Computed values

- diffusion of the Si vacancy along the (103)[010] symmetric tilt grain boundary in C11b WSi2: GGA-PBEsol (remark: not checked against measurements) E_seg relative to the same defect in bulk WSi₂ (negative = bound) -1.14 eV